[optB88-vdW//rev-vdW-DF2] reaction Sc(acac)2* + H* → Sc(acac)* + Hacac* on Al/Sc-terminated Al3Sc(111), Hacac: acetylacetone (enol), acac: acetylacetonate (remark: this method puts whole depositions too far uphill): reaction energy (each species adsorbed separately) = 1.87 eV